Computed values

r2SCAN predicts that N substituting for C (site 1 of 3) in Zr6C5 (C2/m) (1 in 15) has a DOS within ~0.4 eV of E_F of 0.265 states/eV per atom.

HISS predicts that As substituting for Si in FeSi2 (P4/mmm) (1 in 16) has a spin polarisation of the electronic states near the Fermi level of -3.14 % and a largest local magnetic moment (spin contribution) of 1.576 μB.

PBEsol+D3(BJ) gives InGeS3 (P-31m) a hole effective mass (harmonic mean over directions) of 0.800 m_0, a Hill shear modulus of 22.80 GPa, a Young's modulus E in the Hill approximation of 57.95 GPa, an elastic tensor component C11 of 123.2 GPa and an elastic tensor component C12 of 38.02 GPa.

HISS gives bismuth substituting for nickel (BiNi) in CsCl-type NiMn (25% Bi-doped) (remark: doubtful) a DOS within ~0.4 eV of E_F of 0.196 states/eV per atom, a spin polarisation of the electronic states near the Fermi level of 17.30 %, a net μ_spin per cell of 19.34 μB and a largest local magnetic moment (spin contribution) of 4.357 μB.

OFR2 gives the neutral nitrogen interstitial (N_i) in RuPdSi4 (R-3m, No. 166) (24 atoms/cell) a DOS within ~0.4 eV of E_F of 0.295 states/eV per atom.

PBEsol gives Mg5ZnGa4 (P4/mmm, No. 123) a ΔE_f of -0.1 eV atom⁻¹.

r2SCAN gives arsenic substituting for gallium (AsGa) in cubic spinel zinc gallate (on 1 of 8 sublattice sites) a substitution energy E_sub of 4.2 eV.

PBEsol gives the neutral silver vacancy (VAg) in AgCu2I4 (I-4, No. 82) (35 atoms/cell) a DOS within ~0.4 eV of E_F of 0.790 states/eV per atom.

r2SCAN gives Ta4PdIr11 (Amm2, No. 38) (near configuration) (remark: doubtful) an E_int of the pair (< 0 for attraction) of -0.026 eV.

r2SCAN predicts that Cu2SiTe3 (Fdd2, No. 43) (remark: doubtful) has a conduction-band effective mass of 0.08 m_0.

WC predicts that the neutral oxygen vacancy (VO) (site 3 of 4) in KIO3 (potassium iodate) (R3, No. 146) (40-site supercell, all Δμ = 0 relative to the elemental phases) (remark: doubtful: it includes the strain energy of another functional's geometry) has a formation enthalpy of 0.9 eV.

HISS predicts that the Cd2HgSSe2 (11-20) surface (P3m1, No. 156) (8.5 Å slab) has an ionisation energy of 6.5 eV.

PBEsol predicts that the CrNiN2 (110) surface (I-42d, No. 122) (7.6 Å slab) has a net spin moment of 0.1 Bohr magnetons per atom.

PBEsol gives the Pb4AsI5 (010) surface (C2/m, No. 12) (8.9 Å slab) a surface energy per unit area of 0.2 J/m².

r2SCAN+rVV10 predicts that SrPd2Al (Pmmn, No. 59) has a DOS within ~0.2 eV of E_F of 0.315 states/eV per atom.

r2SCAN gives selenium substituting for iodine (SeI) in a sheet of CaTlTeI (on 1 of 9 sublattice sites) (remark: doubtful) an ionisation energy of 6.2 eV.

MACE-MPA-0 (machine-learned potential) gives the CrRh3 (11-20) surface (P-6m2, No. 187) (5.3 Å slab) a surface energy per unit area of 2.4 J/m².

HSE06 predicts that the (110) surface of La2Si2O7 (lanthanum disilicate) (C2/m, No. 12) (5.7 Å slab) has an electron affinity of 1.3 eV.

HSE06 gives platinum substituting for titanium (PtTi) in anatase titanium dioxide (on 1 of 10 sublattice sites) a substitution energy E_sub of 9.2 eV.

r2SCAN+rVV10 predicts that the Ta2Cr (001) surface (I4/mmm, No. 139) (9.7 Å slab) has a DOS within ~0.2 eV of E_F of 0.645 states/eV per atom.

PET-OMAD-S (machine-learned potential) predicts that La2AuZnSi2 (P-6m2, No. 187) has a lowest zone-center optical phonon frequency (negative if imaginary) of 51.44 1/cm.

PET-OMat-S (machine-learned potential) predicts that the TiNiSi-type MnCoGe (001) surface (10.5 Å slab) has a surface energy per unit area of 2.1 J/m².

PBEsol+DMFT gives ZrTiSi4 (Pmma) a largest screened d-shell local moment in the paramagnetic phase of 0.073 μB, a largest equal-time local magnetic moment of any d shell of 1.630 μB and a quasi-particle mass in units of the bare band mass of 1.057.

PBEsol+DMFT predicts that the MgVN2 (10-10) surface (R-3m, No. 166) (4.2 Å slab) has a largest screened d-shell local moment in the paramagnetic phase of 1.289 μB and a largest equal-time local magnetic moment of any d shell of 2.038 μB.

r2SCAN+rVV10 predicts that neutral antisite calcium on the palladium sublattice (CaPd) in CaPdGa2Ge (I4mm, No. 107) (25-site supercell, all Δμ = 0 relative to the elemental phases) has a formation enthalpy of 2.7 eV.

HSE06 gives Ga6P5Sb (Cm, No. 8) a calculated bandgap of 1.2 eV.

HSE06 predicts that the Sr3SSe2 (010) surface (Immm, No. 71) (12.3 Å slab) has an electron affinity of 1.8 eV.

MS0 gives the LaRhIn (10-10) surface (P-62m, No. 189) (19.6 Å slab) a workfunction of 2.8 eV.

rMS-RPBEl gives a thin film exposing the (110) face of HfPtNiIn (~9 Å thick) a DOS within ~0.2 eV of E_F of 0.629 states/eV per atom.

PBEsol+D3 gives MgZn4Te5 (I-4m2, No. 119) a calculated largest gap near E_F of 1.451 eV and a calculated electronic gap between occupied and empty levels of 1.451 eV.

MACE-MPA-0 (machine-learned potential) predicts that La2Ir2Ni (Immm, No. 71) has a lowest zone-center optical phonon frequency (negative if imaginary) of 50.76 1/cm.

r2SCAN predicts that the neutral strontium vacancy (VSr) in Sr2Pd3Ge (R-3m, No. 166) (24 atoms/cell) has an average outward displacement of the defect's nearest neighbors of -0.050 Å and a maximum host-atom displacement of 0.677 Å.